{"compound": "trigonal HfW2MoN4", "space_group": "P-3m1, trigonal", "method": "MACE-MPA-0 (machine-learned potential)", "shear modulus (Hill average) [GPa]": 163.2, "Young's modulus (Hill average) [GPa]": 424.4, "elastic constant C11 [GPa]": 533.1, "elastic constant C12 [GPa]": 257.7, "elastic constant C13 [GPa]": 230.2, "elastic constant C33 [GPa]": 704.8}
{"compound": "wurtzite ZnSe", "space_group": "P6_3mc, hexagonal", "method": "Stillinger-Weber (force field)", "shear modulus (Hill average) [GPa]": 27.08, "Young's modulus (Hill average) [GPa]": 71.01, "elastic constant C11 [GPa]": 100.5, "elastic constant C12 [GPa]": 45.30, "elastic constant C13 [GPa]": 42.39, "elastic constant C33 [GPa]": 103.2, "experiment": "ZnSe (F-43m): shear modulus 28.5 GPa (polycrystal), Young's modulus 70 GPa (CVD material)"}